First-principles data

With r²SCAN on HSE06 geometries, we obtain for the N_O–Ta_Hf pair in hafnium zirconate [No. 7] (polar orthorhombic phase, Hf and Zr in alternate (001) planes, charge +1, spin 1/2, on the O site with 2 Hf and 1 Zr at a mean 2.11 Å, about C1 symmetry, nucleus: Ta with 1 N at 2.00 Å and 6 O at 2.01 to 2.17 Å, part of the defect, 2.0 Å from the atom with the most spin) (remark: transition-metal guests' couplings missed their lab check; this charge is never the stable one; the isotropic part lacks core polarization; in a test radical the isotropic part was over 25% off the all-electron value) an axial ¹⁸¹Ta hyperfine coupling b (A∥ = a + 2b) of 2.11 MHz.
Calculations on the La_Zr–Ta_Zr pair in baddeleyite (zirconium(IV) oxide) (charge -1, spin 1/2, about C1 symmetry, nucleus: Ta with 7 O at 1.99 to 2.25 Å, part of the defect and with the most spin) with HSE06 (remark: transition-metal guests' couplings missed their lab check; the orbital term is left out, and may be large; the isotropic part lacks core polarization; in a test radical the isotropic part was over 25% off the all-electron value) yield an axial ¹⁸¹Ta hyperfine coupling b (A∥ = a + 2b) of -65.4 MHz.